Simulation summary

crystal & space group & system & experimental value & functional & remark & result \\
\hline
Pb$_3$S$_2$Te & P-1 & neutral missing Pb atom (next to 3 S and 3 Te), 24-atom supercell, elemental reference states & - & LDA & doubtful: it includes the strain energy of another functional's geometry & formation energy 2.1 eV \\
VRh$_6$Ga & P4/mmm & - & - & r²SCAN-L & - & density of states within about 0.4 eV of the Fermi level 0.888 states/eV per atom \\
Ca2AuGa & Fm-3m & neutral Ga vacancy, 32-atom cell & - & PBEsol & - & density of states within about 0.4 eV of the Fermi level 0.584 states/eV per atom \\
Hf$_3$ZrS$_7$Se & P3m1 & Sb substitutional on Hf (site 2 of 3), substituted fraction x = 1/12 & - & r²SCAN+D3(BJ) & - & substitution energy 4.8 eV \\
Mg2C3 & Pnnm & (100) surface, 7.9 Å film & - & PBEsol+D3(BJ) & - & electron affinity 3.9 eV \\
Hf2Al & I4/mcm & Si substituting for Al, 12.5% Si & - & vdW-DF-cx & - & density of states within about 0.4 eV of the Fermi level 1.034 states/eV per atom \\
YBiO$_2$I$_2$ & P4mm & two-dimensional crystal, 2-layer-thick film & - & HSE06+D3 & - & mean distance to the nearest neighbour 2.629 Å; height between the outermost atoms 15.64 Å; mean spacing of the layers 9.558 Å \\
YCu2Si2 & - & (100) film, about 8 Å thick, with Ag for the outermost Cu & - & PBEsol & - & mean distance to the nearest neighbour 2.467 Å; height between the outermost atoms 6.211 Å; distance from a replaced site to the nearest atom of the rest of the film 2.407 Å \\
Ag3PS4 & Pmn21 & Mo substituting for P, 1 in 4 & - & mTASK & - & net spin moment of the cell 1 μB; largest spin moment on one atom 0.932 μB \\
YTaO$_4$ & Pmn2$_1$ & (100) slab, 10.6 Å thick film & YTaO4 (phase not stated): optical gap 5.1 eV (undoped, absorption and luminescence spectra) & HSE06 & doubtful: the cells may differ in a second way, such as a distortion that only some of them made, so their differences needn't come from the stated change & theoretical band gap 4.4 eV \\
Ta7VC8 & P-1 & Si substituting for C (site 4 of 4), 1 in 16 & - & r2SCAN & - & density of states within about 0.4 eV of the Fermi level 0.322 states/eV per atom \\
YZn$_3$ & - & slab model of the (001) surface, ~10 Å thick & - & HSE06 & - & theoretical band gap 0.0 eV \\
HfTi7N8 & Cmmm & neutral Ti vacancy (site 3 of 4), 32-atom cell & - & r2SCAN & - & mean outward shift of the defect site's first shell of neighbours 0.071 Å; largest shift of a host atom 0.094 Å \\
CdSbP & C2 & (100) slab, 8.8 Å thick film & - & PBEsol & - & surface energy 0.5 J/m² \\
TiIr$_2$ & Cmmm & - & - & PET-MAD-S 1.6 (machine-learned potential) & without LO-TO splitting & highest zone-center phonon 335 cm⁻¹ \\
BaZrO$_3$ & R-3 & - & BaZrO3 (Pm-3m): formation enthalpy -1779.5 kJ/mol (298 K) & PBEsol & - & formation energy -3.3 eV per atom \\
ScZrN & P3m1 & C substitutional on N, substituted fraction x = 1/9 & - & HSE06 & - & density of states within about 0.4 eV of the Fermi level 0.467 states/eV per atom \\
In5Al2N2P5 & Imm2 & neutral In-on-Al antisite (next to 4 P), 28-atom cell, from the pure elements & - & r2SCAN & - & formation energy 0.9 eV \\
Ti$_2$AgAl$_3$ & R-3m & Hg substitutional on Al, substituted fraction x = 1/12 & - & rMS-RPBEl & doubtful: it includes the strain energy of another functional's geometry & substitution energy 0.7 eV \\
CaInVF$_6$ & P312 & neutral Xe in an interstitial position, 27-site supercell & - & PBEsol+U & - & net spin moment of the cell 6 μB; largest spin moment on one atom 1.960 μB \\
SrO2 & Cmcm & Ce substituting for Sr, 1 in 12 & - & PBEsol & doubtful & theoretical widest gap near the Fermi level 0.509 eV; theoretical gap between filled and empty levels 0.456 eV \\
Cu$_2$Al$_3$ & P-3m1 & Rh substitutional on Cu, substituted fraction x = 1/18 & - & vdW-DF2 & doubtful: it includes the strain energy of another functional's geometry & substitution energy -2.5 eV \\
Rb$_4$OBr$_2$ & I4/mmm & (100) slab, 13.5 Å thick film & - & PBEsol+D3 & doubtful: it includes the strain energy of another functional's geometry & surface energy 0.3 J/m² \\
Ag2InGaGeO6 & C2 & - & - & HSE06 & doubtful: it includes the strain energy of another functional's geometry & energy of mixing from Ag2In2GeO6 and Ag2Ga2GeO6 in the C2/m structure 14.59 meV/atom \\